First-principles data

Within DFT-PBEsol, the tetragonal VAu4(110) surface (space group I4/m) (slab thickness = 13.6 Å) is found to have a mean distance to the nearest neighbour of 2.781 Å, a distance between the film's outermost nuclei of 12.53 Å and a shortest distance between two atoms of 2.716 Å. A sheet of CdZnBr4 (space group C2/m) (1 layer) was studied in HSE06@PBE, where its theoretical band gap equals 4.5 eV. Within DFT-PBE, a two-dimensional (2D) nanosheet of ordered GeS1.5Se0.5 (remark: doubtful) is found to have an electron affinity of 5.7 eV. orthorhombic ordered Cd0.25Zn0.75O (space group Amm2) was studied in MACE-MPA-0+D3(BJ) (machine-learned potential), where its formation energy equals -1.4 eV per atom. Within DFT-PBEsol, the (100) surface of HfTiSi2 (space group Pmn21) (7.4 Å film) is found to have a density of states within about 0.2 eV of the Fermi level of 0.621 states/eV per atom. Within DFT-PBEsol, the tetragonal PtCuAl4(101) surface (space group P4/mmm) (slab thickness = 10.1 Å) is found to have a mean distance to the nearest neighbour of 2.471 Å, a distance between the film's outermost nuclei of 7.893 Å and a shortest distance between two atoms of 2.442 Å. Within HSEsol, the rhombohedral ordered PbS0.6Se0.2Te0.2(11-20) surface (space group R3m) (slab thickness = 4.3 Å) is found to have a theoretical band gap of 2.1 eV. A two-dimensional (2D) nanosheet of monoclinic W2MoS5Se (space group Cm) (1 layer thick) was studied in r2SCAN+D3(BJ) (remark: doubtful), where its ionization potential equals 5.7 eV.